DFT results

r²SCAN+rVV10 gives a free-standing (010) slab of polar orthorhombic (Pca21) ZrO2 with 6 cation layers (27 Å² surface cell with 1 O chemisorbed on each side in a peroxide configuration, polar along [001]) (remark: the same calculation in HSE06 missed its lab check; the k-mesh can miss a band edge) an ionization energy from the bulk VBM averaged over both surfaces of 7.68 eV.

HSE06 on r²SCAN+rVV10 geometries gives a free-standing (100) slab of monoclinic (P21/c) HfO2 with 6 cation layers (2 HCl(ads) per side per cell, cell area 27 Å²) (remark: this method missed its lab check; sensitive to the arrangement of H; the k-mesh can miss a band edge) an ionization energy from the bulk VBM averaged over both surfaces of 9.38 eV.